Task: estimate the r2SCAN+rVV10 result for the reaction Si-N + CH3OH → Si-OCH3 + H-N of one molecule with one Si-N bond in vitreous Si$_2$N$_2$O (product structure, from one representative bond of length 1.72 Å between the attacked Si (bound to 4 N) and the departing N (bound to 3 Si, at 118° and 128° to the bond)) (remark: a learned potential made the glass; other bonds change too; the attacked bond doesn't fully break).
Answer: d(Si–N) between the attacked and leaving atoms 1.94 Å, d(Si–O) between the attacked atom and the O from the molecule 1.79 Å, distance between the O of the molecule and the transferred H 3.45 Å and distance of the transferred hydrogen atom from the leaving nitrogen atom 1.03 Å

Task: estimate the r2SCAN+rVV10 result for the reaction Si-N + HBr → Si-Br + H-N of one molecule with one Si-N bond in amorphous SiOCN with 11% H (modelled as Si40O40N18C10H14) (at one 1.74 Å bond picked as typical, with the attacked Si bonded to 3 O and 1 N, and the leaving N to 1 H and 2 Si at angles of 107° and 139° to the bond, with the molecule beside it, before it reacts) (remark: the glass is a bond-switching model).
Answer: d(Si–N) between the attacked and leaving atoms 1.74 Å, d(Si–Br) between the attacked atom and the Br from the molecule 4.02 Å, distance between the Br of the molecule and the transferred H 1.45 Å and distance of the transferred hydrogen atom from the leaving nitrogen atom 4.18 Å